First-principles data

| formula | case | functional | remark | transition level above valence band of orthorhombic Hf0.5Zr0.5O2 (+2/+1) [eV] |
|---|---|---|---|---|
| O vacancy near the interface of orthorhombic Hf0.5Zr0.5O2(100) on amorphous SiO2 | distance to interface 1 = 0.6 Å, in a-SiO2, nearest neighbors 1 × Hf, 1 × Si | TASK | one site in one model; one charge is only metastable; includes a wider rearrangement of the stack; not converged with the cell's size; the same calculation in HSE06 missed its lab check | 5.52 |